Computed values

When a neutral N atom on Si's site in clean Si(111)-2x2, adatom model (1.54 nm² cell) is calculated with r²SCAN+rVV10, the mean length of the N atom's bonds to the host (in the sixth atomic layer) is 1.84 Å.